| crystal | symmetry | system | method | remark | result |
|---|---|---|---|---|---|
| zincblende ZnO with 4.17% Mn cation substitution | - | stress-free, one quasi-random Zn46Mn2O48 cell | r2SCAN+rVV10 | - | average AIM (Bader) charge of Zn 1.28 e; average AIM (Bader) charge of Mn 1.42 e; average AIM (Bader) charge of O -1.29 e |
| α-quartz SiO2(0001) with 9.7 geminal silanols per nm², then modified (OH replaced by F: 6.3 per nm²) | - | recoil ejection of SiF2 from the surface, kick along the outward normal to the group SiF2 as a whole, which has 2 Si-O bonds to the surface and whose Si lies 1.28 Å below the highest atom, 1.44 nm² cell at 0 K, one trajectory after a recoil of 17.77 eV, the departing fragment being the kicked atoms with any ligands that hung on them, less any that have broken away | r2SCAN molecular dynamics | may be off, as the trajectory didn't conserve energy well | μ of the departing fragment within its integration spheres at 7.51 fs 0.00 μ_B; μ of the departing fragment within its integration spheres at 16.49 fs 0.00 μ_B; μ of the departing fragment within its integration spheres at 26.23 fs 0.00 μ_B; μ of the departing fragment within its integration spheres at 42.73 fs 0.00 μ_B; μ of the departing fragment within its integration spheres at 84.73 fs 0.00 μ_B; μ of the departing fragment within its integration spheres at 200.23 fs 0.00 μ_B |
| amorphous In2O3 | - | O atom (bonded to 4 In at 2.02 to 2.33 Å), defect-free, quenched sample 5 | LAK on r2SCAN geometries | such values missed their lab check; a learned potential made the glass; the sign means little, as η is near 1 | NQCC C_Q for ¹⁷O 1.77 MHz |
| a-InGaZnO (In:Ga:Zn = 2:1:1) | - | In atom (bonded to 6 O; 3.60 Å from the defect) at an O vacancy (charge +2; the missing O was bonded to 1 In and 2 Ga; nearest metals Ga at 1.7 Å, Ga at 2.2 Å, In at 2.3 Å, Zn at 3.1 Å and In at 3.3 Å) | LAK on r2SCAN geometries | such values missed their lab check, which had only other elements; a learned potential made the glass; includes a lasting rearrangement of the glass | ¹¹⁵In nuclear quadrupole coupling constant (C_Q) -169 MHz |
| R3m phase of InGaZnO4 with tungsten impurities occupying 6.25% of the zinc lattice sites (7.7×10²⁰ per cm³) | - | crystal with Ga and Zn in separate layers, periodic array of neutral dopants, at the undoped r2SCAN lattice, site symmetry 3m, no spin-orbit coupling | LAK on r2SCAN geometries | not checked against measurements | Fermi level relative to the conduction band minimum in the rigid-band model of the undoped host with the same number of electrons 1.387 eV; DOS(EF) of the pristine host under equivalent rigid-band electron doping 2.2e+21 per eV per cm³ |
| Zr in place of one Ir atom 0.6 Å below the Si-terminated IrSi(011) surface | - | axes b < a < c, Zr relaxes off the site | BEEF-vdW on rescaled rev-vdW-DF2 geometries | the same calculation in rev-vdW-DF2 missed its lab check on pure metals | E_f(Zr_Ir) with respect to solid Zr and Ir 0.14 eV |
| nitrogen-containing SiO2 on the (001) surface of silicon | - | regular Si-Si bond with added H and OH (charge 0; 1.0 Å into the Si from the interface; nearest its centre are O at 1.0 Å, H at 1.4 Å and Si at 1.5 Å) in a stack | PBEsol on HSE06 geometries | atoms' shifts narrowly missed their lab check; one small model of the interface | defect-induced initial-state ΔEB(Si 2p) for one atom at a distance of 1.5 Å from the defect center -0.11 eV; defect-induced initial-state ΔEB(O 1s) for one atom at a distance of 1.9 Å from the defect center -0.02 eV; defect-induced initial-state ΔEB(Si 2p) for one atom at a distance of 2.5 Å from the defect center -0.09 eV; defect-induced initial-state ΔEB(Si 2p) for one atom at a distance of 2.6 Å from the defect center 0.30 eV; defect-induced initial-state ΔEB(Si 2p) for one atom at a distance of 2.8 Å from the defect center -0.01 eV; defect-induced initial-state ΔEB(O 1s) for one atom at a distance of 2.9 Å from the defect center 0.10 eV |
| a-InGaZnO (In:Ga:Zn = 1:2:1) | - | O atom (bonded to 1 In and 2 Ga at 1.83 to 2.17 Å), defect-free, quenched sample 7 | r2SCAN with semicore states | such values missed their lab check; a learned potential made the glass | NQCC C_Q for ¹⁷O 5.74 MHz |
| melt-quenched amorphous InGaZnO4 (quench rate 3 K/ps) | - | Ga atom (with a share of the trapped electrons; neighbours O at 1.83 and 1.90 Å; H at 1.65 Å; nearest metal In at 2.86 Å; 1.37 Å from the defect) at an O vacancy with one H 2.3 Å away (charge -1; as H on metal; the missing O was bonded to 2 In and 1 Ga; the metals nearest to the vacant site are Ga at 1.4 Å, In at 1.8 Å, In at 2.2 Å, Ga at 3.3 Å and Zn at 3.5 Å) | LAK ΔSCF on r2SCAN geometries | not checked against measurements; a learned potential made the glass; metals trap two of the electrons, and in HSE06 such forms are almost never as stable as charge +1; without the cell's charged background, about 0.2 eV higher per unit of positive charge | gallium 2p core-level binding energy minus its mean value in the film without defects -0.45 eV |
| C DB with three Si nearest neighbours near the interface of SiO2/4H-SiC, polar faces | - | 0.8 Å into the 4H-SiC from interface 2, the C face, (000-1), of 4H-SiC against SiO2, total charge +1, reaction: among the atoms of C-H + H on an anion, a step that breaks O-H and forms C-H | r2SCAN + harmonic transition-state theory | one path at one site in one model; a more direct path may be much lower; only H's modes are counted; no tunnelling; the same calculation in HSE06 missed its lab check | hydrogen-to-deuterium isotope effect on the backward reaction rate at 125 °C 3.0; hydrogen-to-deuterium isotope effect on the backward reaction rate at 400 °C 2.0 |
| ZrSiO4 | I41/amd | interstitial P, with the pure elements as reservoirs | HSE06 | a lower state may be missing; not checked against measurements | ΔHf (EF = E_VBM + Eg/2) 5.05 eV; ground-state defect charge for EF − EV = Eg/2 3 e; defect formation energy ΔHD,q (q = +3, EF = EV) -4.64 eV; defect formation energy ΔHD,q (q = +1, EF = EV) 3.27 eV; defect formation energy ΔHD,q (q = -1, EF = EV) 11.26 eV; defect formation energy ΔHD,q (q = -3, EF = EV) 21.61 eV |
| amorphous In-Zn-O with In:Zn = 1:3 | - | In atom (bonded to 6 O at 2.09 to 2.27 Å), defect-free, quenched sample 5 | LAK on r2SCAN geometries | such values missed their lab check, which had only other elements; a learned potential made the glass; the sign means little, as η is near 1 | ¹¹⁵In nuclear quadrupole coupling constant (C_Q) 160 MHz |
| beta-gallium oxide | C2/m | Be dopant on a Ga site, on the Ga site with 4 O neighbours at a mean 1.84 Å, net spin 1 μB at charge 0 and 0 μB at charge -1 | HISS | such values missed their lab check | energy released on relaxing charge state 0 from the equilibrium geometry of charge state -1 to its own 1.72 eV; Huang–Rhys factor in charge state 0, starting from the geometry of charge state -1 43; effective vibrational quantum ħΩ at charge 0 along the generalized coordinate Q between charge states 0 and -1 36 meV; energy released on relaxing charge state -1 from the equilibrium geometry of charge state 0 to its own 1.80 eV; Huang–Rhys factor in charge state -1, starting from the geometry of charge state 0 39; effective vibrational quantum ħΩ at charge -1 along the generalized coordinate Q between charge states 0 and -1 43 meV |
| Ni substituting for Al at the (112)[1-10] symmetric tilt grain boundary in θ-CuAl2 | - | one solute atom per 0.83 nm² | r2SCAN | not checked against measurements; the fracture surfaces are metastable | change in ideal work of separation per segregant atom, Rice-Wang thermodynamic model, segregant at its most favourable site on either fracture surface (negative if embrittling) -0.21 eV; ΔW_sep (solute at its lowest-energy fracture-surface site) -0.04 J/m2; energy to transfer the solute from a substitutional site in bulk CuAl2 to its most stable site on either fracture surface -1.27 eV |
| SiBr2Cl* → SiBrCl* + Br* on the Mo/Si-terminated (110) surface of tetragonal MoSi2 | - | - | rev-vdW-DF2 | not checked against measurements | surface reaction energy ΔE, each adsorbate in its own cell -0.04 eV |
| V_O–2H complex near the o-Hf0.5Zr0.5O2(100)/a-Al2O3 interface | - | 0.7 Å into the amorphous Al2O3 from interface 1 | r2SCAN | one site in one model; a lower structure may be missing; not checked against measurements | energy released on binding 2 free H atoms at constant charge +2 4.69 eV; binding energy (positive if bound) relative to 2 free H atoms (Fermi level at mid-gap of orthorhombic Hf0.5Zr0.5O2) 4.69 eV |
| CoAl (cobalt aluminide) | Pm-3m | He hopping between interstitial positions | r2SCAN | not checked against measurements; run without spin, though r2SCAN would give the crystal moments; the barrier differs much at the rougher settings that chose the path | migration energy for three-dimensional diffusion excluding zero-point energy 0.28 eV; migration energy for three-dimensional diffusion including zero-point energy 0.27 eV |
| amorphous-phase Si4O5N2 | - | reaction Si-N + H2 → Si-H + H-N of one molecule with one Si-N bond, at one 1.71 Å bond picked as typical, with the attacked Si bonded to 1 O and 3 N, and the leaving N to 3 Si at angles of 113° and 119° to the bond | r2SCAN+rVV10 | this method missed its lab check on reaction energies; a learned potential made the glass; the attacked bond doesn't fully break | Gibbs free energy of reaction at 25 °C with each gas at 1 bar 2.50 eV; Gibbs free energy of reaction at 400 °C with each gas at 1 bar 3.01 eV; Gibbs free energy of reaction at 900 °C with each gas at 1 bar 3.71 eV |
| atomic Cl adsorbed on Ni/Si-terminated NiSi(111) precovered with 1.9 dmap per nm² | - | 1.54 nm² cell, dmap: 1-dimethylamino-2-propoxide | rev-vdW-DF2 | this method missed its lab check on clean surfaces; the layer has a lower arrangement that the search missed | adsorption energy, with more negative values meaning stronger binding -3.85 eV |
| gas-phase dissociative ionization e⁻ + BCl2(Me-amd) → BCl(Me-amd)⁺ + Cl + 2 e⁻ | - | Me-amd: N,N'-dimethylacetamidinato | CCSD(T)//ωB97X-D3(BJ) | not checked against measurements | Eth (thermochemical, 0 K) 9.91 eV |
| WC | P-6m2 | Fe migration by the vacancy mechanism, on W's site, paired with a vacancy of W | optB86b-vdW on r2SCAN geometries | the same calculation in r2SCAN missed its lab check | activation energy of diffusion at a fixed vacancy concentration 3.50 eV |
| amorphous Ga-Zn oxide (Ga:Zn = 1:2) | - | O atom (bonded to 2 Ga and 2 Zn; 3.73 Å from the defect) at an O vacancy (charge +2; the missing O was bonded to 4 Zn; nearest metals Zn at 2.2 Å, Zn at 2.6 Å, Zn at 2.8 Å, Ga at 3.1 Å and Zn at 3.3 Å) | r2SCAN | not checked against measurements; a learned potential made the glass; includes a lasting rearrangement of the glass; without the cell's charged background, about 0.2 eV higher per unit of positive charge; with the core hole its sign may differ | initial-state O 1s binding energy relative to the average for oxygen in the defect-free film 0.52 eV; initial-state ΔBE(O 1s) vs. the same atom without the defect 0.02 eV |
| Co (cobalt) | P63/mmc | C at an interstitial site, ferromagnetic, most stable site, C next to 6 Co | RPBE | rough, from a coarse k-mesh | defect relaxation volume 6.6 Å^3 |
| monoclinic zirconia | - | complex of a Ca dopant on a Zr site and a Ge dopant on a Zr site, charge -2, atom: Ca with 7 O at 2.22 to 2.48 Å, part of the defect | HSE06 ΔSCF on r2SCAN geometries | such values missed their lab check, which had only other elements | Ca 2p core-level shift with respect to Ca_Zr in the -2 charge state 0.35 eV |